Computed values

Crystal & System & Functional & Remark & Nuclear quadrupole interaction constant C_Q(¹¹⁵In) [MHz] \\
\hline
amorphous InGaZnO4 of low density (5.53 g/cm³) & In atom (bonded to 5 O at 2.07 to 2.20 Å), defect-free, quenched sample 8 & HSE06 on r²SCAN geometries & such values missed their lab check, which had only other elements; a learned potential made the glass & 51 \\